First-principles data

Crystal & System & Functional & Remark & Result \\
\hline
a-Si$_{3}$N$_{4}$ with 4.3 NH$_{2}$/nm² and 4.3 NH/nm² & reaction Mo(CO)6 → Mo(CO)5* + CO at a full inhibitor layer of benzenethiol (bound by PhSH + NH2* → C6H5S* + NH3; 3.4 per nm²), less one molecule per cell,, 1.16 nm² periodic slab model & r²SCAN+rVV10 & an unconfirmed saddle; one patch of a glass that a learned potential made; the slab has a lower form & net Bader charge of the reacting N atom at the TS -1.59 e; net Bader charge of the reacting Mo atom at the TS 1.46 e; net Bader charge of the reacting C atom at the TS 1.09 e \\
clean GaN(000-1)-(2×2) with Ga adatoms & reaction Al(CH3)3(g) → Al(CH3)2* + CH3* (dissociative adsorption; Al(CH3)2 goes to the N rest atom and CH3 to the Ga adatom) at an adatom and the nearest rest atom (bare Ga and bare N), 1.05 nm² simulation cell & r²SCAN+rVV10 & - & net Bader charge of the reacting N atom at the saddle point -1.85 e; net Bader charge of the reacting Ga atom at the saddle point 1.50 e; net Bader charge of the reacting Al atom at the saddle point 2.42 e; net Bader charge of the reacting C atom at the saddle point -0.73 e \\
amorphous Al2O3 with 7.2 OH per nm² & reaction [C6H6N]* + W(CO)6 → [C6H6N]W(CO)5* + CO at a full inhibitor layer of aniline (bound by aniline + OH* → C6H6N* + H2O; 4.5 per nm²), less one molecule per cell,, 1.11 nm² cell & r²SCAN+rVV10 & one patch of a glass that a learned potential made; the slab has a lower form & net Bader charge of the reacting N atom at the TS -1.48 e; net Bader charge of the reacting W atom at the TS 1.65 e; net Bader charge of the reacting C atom at the TS 1.08 e \\